Computed values

LuCoNiAs2 (P4/nmm) by SOGGA -> ΔE_f -0.78 eV atom⁻¹
Cu2In3Sb2 (C2/m) by hybrid DFT (HSE06) -> ΔE_f 0.05 eV atom⁻¹
HfTi2NiSi4 (Pm) by DFT (r2SCAN) -> ΔE_f -0.56 eV atom⁻¹
Na2TiWN4 (I-4) by DFT-PBEsol -> ΔE_f -0.83 eV atom⁻¹
HfTiRhAu3 (P4mm) by SCAN (remark: doubtful: it includes the strain energy of another functional's geometry) -> ΔE_f -0.79 eV atom⁻¹
Pt2SeS (P4/mmm) by AM05 -> ΔE_f 0.11 eV atom⁻¹
InAl3AsSb3 (Pmm2) by DFT-PBEsol -> ΔE_f -0.14 eV atom⁻¹
Ag2Al2S2TeSe (P1), P1 order with 50% unlike pairs by PET-OMat-S (machine-learned potential) -> ΔE_f -0.46 eV atom⁻¹